Simulation summary

[HSE06 (partly with r²SCAN force constants) + T-matrix and Boltzmann transport] gallium arsenide, Zr_Ga, uncharged, spin moment 1 μB per defect, 1e20 defects per cm³ (remark: the same calculation in r2SCAN missed its lab check; leaves out scattering by the defect's spin or reorientation; from a small supercell, whose images affect the defect strongly): 200 K lattice thermal conductivity = 27.3 W m-1 K-1, 400 K lattice thermal conductivity = 16.4 W m-1 K-1, 600 K lattice thermal conductivity = 11.7 W m-1 K-1
[r²SCAN + T-matrix and Boltzmann transport] 4H-silicon carbide, Re_Si, 4H phase, 1×10²⁰ defects/cm³ on Si h sites, +1 charge state, spin moment 2 μB each, excluding scattering by free carriers, isotropic average (remark: this method missed its lab check on dopants that give free carriers; the defect's scattering is probably a little low; leaves out scattering by the defect's spin or reorientation): 200 K lattice thermal conductivity = 183 W m-1 K-1, 400 K lattice thermal conductivity = 109 W m-1 K-1, 600 K lattice thermal conductivity = 79.7 W m-1 K-1